Computed values

Formula; Symmetry; Case; Method; Result
orthorhombic Pb₂HfSnO₆; Pmm2; +2% biaxial strain in the (010) plane, other dimensions held; DFT-r2SCAN; "mean nearest-neighbour distance 2.121 angstrom; shortest Hf–X distance (X in the first shell) 2.028 angstrom; first-shell Hf bond distance (max.) 2.156 angstrom"
tetragonal KNi₂PBr; I4mm; at 3 GPa; DFT-PBE; calculated band gap 0.00 eV